Simulation summary

- the gas-phase reaction Zr(NEt2)(OMe)3 → Zr(NHEt)(OMe)3 + C2H4: ωB97M(2)//PBE0-D3(BJ) (remark: not checked against measurements) one-step activation enthalpy at 298 K 275.2 kJ mol⁻¹
- gas-phase reaction HfI4 + SiF(OSiH3)3 → HfFI3 + SiI(OSiH3)3, second reactant: a molecular model of a fluoride; surface modeled: silica: ωB97M-V//ωB97X-D3(BJ) (remark: not checked against measurements; another of the model's groups binds in the highest saddle, which may lie too low) activation enthalpy ΔH‡ at 298 K for the singlet pathway from isolated reactants 40.6 kJ mol⁻¹
- gas-phase reaction Sb(OtBu)3 + H2O → Sb(OH)(OtBu)2 + tBuOH: r2SCAN-D4//PBE0-D3(BJ) (remark: not checked against measurements; the barrier from the reactants' complex may be much higher) apparent enthalpy barrier of the single step at 298 K, relative to infinitely separated reactants 30.0 kJ mol⁻¹
- gas-phase reaction WF6 + cyclo[OSiH2OSiH2OSiH2OSiH2] → W(OSiH2OSiH2OSiH2OSiH2F)F5, second reactant: a molecular model of a siloxane ring of four Si; surface modeled: silica: PW6B95-D3(BJ)//ωB97X-D3(BJ) (remark: not checked against measurements; part of the path wasn't followed, so the barrier may be higher) activation enthalpy ΔH‡ at 298 K for the singlet pathway from isolated reactants 63.9 kJ mol⁻¹
- the gas-phase reaction Ge(NMe2)4 + HF → GeF(NMe2)3 + HNMe2: CCSD(T)//PBE0-D3(BJ) (remark: not checked against measurements; the reactants first form a complex; the barrier from the reactants' complex may be much higher) apparent enthalpy barrier of the single step at 298 K, relative to infinitely separated reactants 6.6 kJ mol⁻¹
- the gas-phase reaction Si(CH3)3(N(CH3)2) + SiF(OH)(OSiH3)2 → Si(CH3)3(OSiF(OSiH3)2) + HN(CH3)2, second reactant: a molecular model of a silanol beside a fluoride; surface modeled: silica: ωB97M-V//ωB97X-D3(BJ) (remark: not checked against measurements) activation enthalpy ΔH‡ at 298 K for the singlet pathway from isolated reactants 13.6 kJ mol⁻¹
- gas-phase reaction InEt2(hmds) + HF → InEtF(hmds) + C2H6, hmds: bis(trimethylsilyl)amido: PBE0-D3(BJ) (remark: not checked against measurements; the barrier from the reactants' complex may be much higher) apparent enthalpy barrier of the single step at 298 K, relative to infinitely separated reactants 9.4 kJ mol⁻¹, ΔS^‡ of the elementary step at 298 K and 1 bar, vs. separated reactants -151 J/(mol K)
- gas-phase reaction RuCp(allyl)(CO) + NH3 → RuCp(NH2)(CO) + propene: ωB97M(2)//PBE0-D3(BJ) (remark: not checked against measurements; the barrier from the reactants' complex may be much higher) apparent enthalpy barrier of the single step at 298 K, relative to infinitely separated reactants 109.4 kJ mol⁻¹
- gas-phase reaction Ta(OEt)5 + H2O → Ta(OH)(OEt)4 + EtOH: r2SCAN-D4//PBE0-D3(BJ) (remark: not checked against measurements; the saddle lies below the separated products; the reactants first form a complex; the barrier from the reactants' complex may be much higher) apparent enthalpy barrier of the single step at 298 K, relative to infinitely separated reactants -25.3 kJ mol⁻¹
- the gas-phase reaction HfCp2Cl2 + SiH(NH2)3 → HfHCp2Cl + SiCl(NH2)3, second reactant: a molecular model of a hydride on nitride; surface modeled: silicon nitride: PBE0-D3(BJ)//ωB97X-D3(BJ) (remark: not checked against measurements) activation enthalpy ΔH‡ at 298 K for the singlet pathway from isolated reactants 73.2 kJ mol⁻¹
- gas-phase ligand exchange WH2Cp2 + SiH2Cl2 → WHCp2Cl + SiH3Cl: PBE0-D3(BJ)//ωB97X-D3(BJ) (remark: not checked against measurements) activation enthalpy ΔH‡ at 298 K for the singlet pathway from isolated reactants 133.5 kJ mol⁻¹
- the gas-phase reaction Al(N(CH3)2)2(dmap) → Al(CH3N(CH3)CH2CH(CH2)O)(N(CH3)2) + HN(CH3)2, dmap: 1-dimethylamino-2-propoxide: ωB97M-V//PBE0-D3(BJ) (remark: this method missed its lab check on main-group barriers) ΔH‡(298 K), single step 214.7 kJ mol⁻¹
- gas-phase reaction CF2CCHC(CF2)OH → CF2CCCCF2 + H2O: CCSD(T)//PBE0-D3(BJ) (remark: the same calculation in ωB97M-V missed its lab check on main-group barriers) ΔH‡(298 K), single step 342.8 kJ mol⁻¹
- gas-phase reaction Al(C2H5)2(EtCp) → AlH(C2H5)(EtCp) + C2H4: r2SCAN-D4//PBE0-D3(BJ) (remark: the same calculation in ωB97M-V missed its lab check on main-group barriers) ΔH‡(298 K), single step 144.1 kJ mol⁻¹
- the gas-phase reaction Zr(N(CH3)2)4 + HOSiH2OSiH2OH → Zr(OSiH2OSiH2OH)(N(CH3)2)3 + HN(CH3)2, path: proton relay through the neighboring OH; second reactant: a molecular model of a pair of neighbouring silanols; surface modeled: silica: PBE0-D3(BJ)//ωB97X-D3(BJ) (remark: not checked against measurements; the direct proton transfer may be lower) activation enthalpy ΔH‡ at 298 K for the singlet pathway from isolated reactants -74.8 kJ mol⁻¹
- gas-phase reaction GaCl2(NHiPr) → GaHCl2 + HN=CMe2: CCSD(T)//PBE0-D3(BJ) (remark: not checked against measurements) one-step activation enthalpy at 298 K 148.3 kJ mol⁻¹